Computed values

Calculations on tellurium-site phosphorus in Na3TeH (P6_3/mmc) (1 in 6) with r2SCAN yield a lattice parameter along the a axis of 6.610 Å, a length of lattice vector c of 5.458 Å, a mean distance between the dopant and its 12 nearest neighbours of 3.282 Å and a relative change in volume per atom of -2.059 %.
With PBEsol, we obtain for Ba2AgZn3Sb4 (P-4m2) a lattice parameter along the a axis of 4.972 Å and a length of lattice vector c of 10.37 Å.
Calculations on Au4Mo (I4/m) with r2SCAN yield a lattice parameter along the a axis of 6.430 Å, a length of lattice vector c of 4.125 Å, a theoretical density of 17.21 g/cc, an average nearest-neighbour interatomic distance of 2.843 Å and a Mo–neighbour distance averaged over the 12 closest atoms of 2.876 Å.
With PBEsol, we obtain for Sn2GaPtBa (I4mm) a lattice parameter along the a axis of 4.752 Å and a length of lattice vector c of 10.88 Å.
With r2SCAN, we obtain for Au substituting for Rh (site 1 of 3) in Sr2Rh4AgSb3 (P-4m2) (1 in 16) a lattice parameter along the a axis of 4.537 Å, a length of lattice vector c of 10.62 Å, a mean distance between the dopant and its 4 nearest neighbours of 2.726 Å and a relative change in volume per atom of 1.466 %.
Calculations on I substituting for Se (6-fold site) in CsGaSe2 (C2) (1 in 16) with PBEsol yield a lattice parameter along the a axis of 12.86 Å, a unit-cell edge length b of 7.603 Å, a length of lattice vector c of 6.315 Å, a mean distance between the dopant and its 2 nearest neighbours of 2.989 Å and a relative change in volume per atom of 0.827 %.
With r2SCAN, we obtain for titanium-site copper in titanium dioxide-II (Pbcn) (12.5% Cu) a lattice parameter along the a axis of 4.533 Å, a unit-cell edge length b of 5.493 Å, a length of lattice vector c of 4.879 Å, a mean distance between the dopant and its 6 nearest neighbours of 1.945 Å and a relative change in volume per atom of -0.935 %.
Calculations on Sc4AsSe3 (I4/mmm) with r2SCAN yield a lattice parameter along the a axis of 5.466 Å, a length of lattice vector c of 10.98 Å, a theoretical density of 4.976 g/cc, an average nearest-neighbour interatomic distance of 2.695 Å and a separation of the closest pair of atoms of 2.630 Å.